Simulation summary

crystal	space group	theory	result	measured
SnY2I2	#166	r2SCAN+rVV10	electron effective mass 0.36 m_e	-
TcBaLi3N3	#148	r²SCAN	calculated band gap 0.82 eV	-
AcHICl	#160	r2SCAN+rVV10 shifted to the HSE06 gap	onset of direct absorption at 1 per μm 4.94 eV; calculated onset above band gap 0.08 eV; onset of direct absorption at 10 per μm 5.22 eV; direct absorption at 589 nm 0.00 per μm; efficiency of an ideal solar cell 0.5 μm thick by direct absorption 0.0 %	-
CuNiFe	#44	r²SCAN	interband ε2 (3 eV) 14; interband ε2 (5 eV) 6.0	-
Sc5Se7	#12	r²SCAN	absorption of a small sphere in water (400 to 700 nm) 4.5 μm²/μm³; absorption of a small sphere in water (700 to 1350 nm) 4.0 μm²/μm³	-
Ru2CaGeN	#63	r²SCAN	nearest neighbours (Ru–N) 1.83 Å; nearest neighbours (Ru–Ge) 2.50 Å; nearest neighbours (Ca–N) 2.67 Å	-
iodosyl sulfate	#15	r2SCAN+rVV10	electron mass within layers 0.57 m_e; electron density of states mass 1.4 m_e; effective density of conduction states at 300 K 4.2e+19 per cm³; distance to the next conduction band 0.00 eV; hole mass 1.6 m_e; hole mass within layers 1.7 m_e	-
SrGe2O3S2	#14	r²SCAN	energy above hull 0.0 meV/atom; cohesive energy 4.77 eV/atom; density 3.85 g/cm³	SrGe2O3S2 (monoclinic): density 3.882 g/cm³ (calculated from X-ray cell)